- N in place of O at the head-to-tail 90° domain wall on (101) in tetragonal PbTiO3, charge -1, defect at (0, 0.5, 0.5) of the non-polar parent's cell, one defect per 89 Å² of wall: r2SCAN+rVV10 (remark: not checked against measurements; the periodic cell distorts the wall's potential step; uncorrected for its images' field, which can attract the wall; a lower bound) overall migration barrier of the domain wall past the defect in the easier direction 0.163 eV, ΔE_barrier for the DW to pass the defect, overall, harder direction 0.237 eV
- Fe substituting for Ti with an associated O vacancy at the (110) 180° domain wall in the tetragonal phase of PbTiO3, with a and b clamped to SrTiO3, charge +1, defect at (0.5, 0.5, 0.5) and (0.5, 0.5, 0) of the non-polar parent's cell, one defect per 91 Å² of wall: HSE06 on r2SCAN+rVV10 geometries (remark: not checked against measurements; the wall slides freely from some places; uncorrected for its images' field, which can attract the wall; may not be converged with the cell's length) overall migration barrier of the domain wall past the defect in the easier direction 0.634 eV, ΔE_barrier for the DW to pass the defect, overall, harder direction 0.991 eV